Simulation summary

r2SCAN on HSE06 geometries predicts that Ti on Sn's site in rutile SnO2 (P42/mnm) (charge +1, spin 1/2, about C2v symmetry, nucleus: Ti with 6 O at 1.85 to 2.21 Å, part of the defect, 2.21 Å from the atom with the most spin) (remark: transition-metal guests' couplings missed their lab check; in a test radical the isotropic part was over 25% off the all-electron value) has an isotropic HFCC of titanium-47 of 2.96 MHz and an A_dip(⁴⁷Ti) (A∥ = A_iso + 2A_dip) of -0.15 MHz.

r2SCAN on HSE06 geometries gives an Al substitutional on Ti (Al_{Ti}) in anatase titanium dioxide (I41/amd, no. 141) (charge +1, spin 1, about Cs symmetry, nucleus: Ti with 6 O at 1.85 to 2.10 Å, 2.1 Å from the atom with the most spin) (remark: a lower, rearranged state exists; in a test radical the isotropic part was over 25% off the all-electron value) an isotropic HFCC of titanium-47 of 2.51 MHz and an A_dip(⁴⁷Ti) (A∥ = A_iso + 2A_dip) of -0.12 MHz.

DFT-HSE06 predicts that an O monovacancy next to a Ti substitutional on Hf (V_{O}–Ti_{Hf}) in m-hafnia (charge -2, spin 1, on the O site with 4 Hf at a mean 2.20 Å, about C1 symmetry, nucleus: Ti with 6 O at 2.13 to 2.29 Å, part of the defect and with the most spin) (remark: transition-metal guests' couplings missed their lab check; much of the isotropic part may be the PAW potential's error; the orbital term is left out, and may be large) has an isotropic HFCC of titanium-47 of 31.6 MHz.

PBEsol on HSE06 geometries gives a Ti substitutional on Si (Ti_{Si}) in sinoite (disilicon dinitride oxide) (charge -1, spin 1/2, about C1 symmetry, nucleus: Ti with 1 O at 1.84 Å and 3 N at 1.95 to 1.97 Å, part of the defect and with the most spin) (remark: transition-metal guests' couplings missed their lab check; much of the isotropic part may be the PAW potential's error; the orbital term is left out, and may be large) an isotropic HFCC of titanium-47 of 25.7 MHz.